{"compound": "CsScF4", "space_group": "P-62m", "method": "DFT (r2SCAN)", "volume [Å³ per atom]": 19.1}
{"compound": "LiInC2", "space_group": "R-3m, no. 166", "method": "DFT (r2SCAN)", "density [g cm⁻³]": 3.67, "decomposition energy ΔEd (compound minus competing phases) [meV atom⁻¹]": 76, "atomization energy per atom [eV atom⁻¹]": 4.91, "D(EF) [per eV per atom]": 0.12}
{"compound": "TaV3Ru6", "space_group": "P21/m, no. 11", "method": "DFT (r2SCAN)", "√⟨v_F²⟩ [10⁵ m/s]": 2.63, "Drude plasma frequency for E ∥ a [eV]": 2.11, "b-axis plasma frequency [eV]": 3.12, "c-axis plasma frequency [eV]": 2.51}
{"compound": "Cs24Sn7P2Te23", "space_group": "P1, no. 1", "method": "HSEsol", "volume [Å³ per atom]": 45.3}
{"compound": "Np2Te3", "space_group": "Pnma", "method": "r²SCAN+rVV10", "volume [Å³ per atom]": 31.8}
{"compound": "La4NiAu3Pb4", "space_group": "P-43m, no. 215", "method": "DFT (r2SCAN)", "density [g cm⁻³]": 9.94, "decomposition energy ΔEd (compound minus competing phases) [meV atom⁻¹]": 24, "atomization energy per atom [eV atom⁻¹]": 4.26, "D(EF) [per eV per atom]": 0.51}
{"compound": "KPbBiTeO6", "space_group": "R-3", "method": "r²SCANh", "net spin moment [Bohr magnetons per atom]": 0.00}
{"compound": "MnP-type PdGe", "space_group": "Pnma", "system": "(011) surface, slab: large", "method": "RPBE", "E_ads(H) from RPBE [eV]": 0.03, "energy of adsorption of CO (GGA-RPBE) [eV]": -0.27, "ΔE(*H) − ΔE(*CO) (GGA-RPBE) [eV]": 0.30}
{"compound": "Sc2Nb5Ga3Al20", "space_group": "Cmmm, no. 65", "system": "(010) face", "method": "RPBE", "E_ads(H) from RPBE [eV]": -0.21, "E_ads(N) from RPBE [eV]": -0.74, "RPBE adsorption energy difference E_ads(H) − E_ads(N) [eV]": 0.52}
{"compound": "Mn7Ge3O20", "space_group": "Cm, no. 8", "method": "DFT (r2SCAN)", "shear modulus μ [GPa]": 44, "Young's modulus (Y) [GPa]": 117}
{"compound": "InAl(PO4)2", "space_group": "C2/m, no. 12", "method": "DFT (r2SCAN)", "shear modulus μ [GPa]": 80, "Young's modulus (Y) [GPa]": 195}
{"compound": "WO3", "space_group": "Fd-3m", "method": "DFT (r2SCAN)", "density [g cm⁻³]": 5.73, "decomposition energy ΔEd (compound minus competing phases) [meV atom⁻¹]": 50, "atomization energy per atom [eV atom⁻¹]": 6.39, "experiment": "WO3 (P21/c): cohesive energy = 2439.8 kJ/mol (enthalpy of atomisation at 298.15 K); WO3 (monoclinic, P21/c): density = 7.2 g/cm³"}